Calculated properties

| Crystal | Theory | Remark | Result |
|---|---|---|---|
| a-Ge32Se30Te38 | r²SCAN with HSE06's shift | a learned potential made the glass | n at 1550 nm 3.346 |
| a-ZnO-In2O3-SiO2 (22.2 mol% SiO2 and 17 mol% In2O3, balance ZnO) | r²SCAN+rVV10 | a learned potential made the glass | volumetric mass density 5.371 g/cm3; elastic modulus 91.1 GPa; mean cation coordination number 4.55; bond length (mean) 1.987 Å; per-atom formation energy -1.96 eV atom⁻¹ |
| a-Co20Fe58P22 | r2SCAN | a learned potential made the glass | volumetric mass density 7.318 g/cm3; mean coordination number (MCN) 12.3; bond length (mean) 2.540 Å; per-atom formation energy -0.149 eV atom⁻¹ |
| amorphous Co60Zr20Ta11Cr9 | r2SCAN | a learned potential made the glass | volumetric mass density 9.253 g/cm3; mean coordination number (MCN) 12.4; bond length (mean) 2.712 Å; per-atom formation energy 0.0246 eV atom⁻¹ |
| amorphous Si65Ba30B5 oxynitride with 62% N | r2SCAN | a learned potential made the glass | static dielectric constant 10.5 |
| a-Ge13Se69Te18 | r²SCAN+rVV10 | a learned potential made the glass | volumetric mass density 4.557 g/cm3; elastic modulus 13.7 GPa; mean coordination number (MCN) 2.29; bond length (mean) 2.447 Å; per-atom formation energy -0.0239 eV atom⁻¹ |
| amorphous Ge35Se45Te20 | r²SCAN with HSE06's shift | a learned potential made the glass; this method failed a lab check: Tauc gap, between like materials | computed Tauc bandgap Eg 0.947 eV |
| a-HfO2-SiO2-Ta2O5 (37.7 mol% SiO2 and 4.7 mol% Ta2O5, balance HfO2) | r²SCAN with HSE06's shift | a learned potential made the glass | computed Tauc bandgap Eg 5.31 eV; n at 633 nm 1.862 |
| a-As29Ge27Te44 | r²SCAN+rVV10 | a learned potential made the glass | volumetric mass density 5.230 g/cm3; elastic modulus 24.4 GPa; mean coordination number (MCN) 2.84; bond length (mean) 2.601 Å; per-atom formation energy 0.0713 eV atom⁻¹ |
| a-Si0.6H0.27N0.13 (mass density 1.966 g cm⁻³) | r2SCAN | a learned potential made the glass | static dielectric constant 10.6 |
| a-Si0.68Al0.32OxNy (N/(N+O) = 0.55) | r2SCAN | a learned potential made the glass | static dielectric constant 7.72 |
| amorphous Mg48Si44Ti8 oxynitride with 17% N | HSE06 | a learned potential made the glass | computed Eg including tail states 3.74 eV |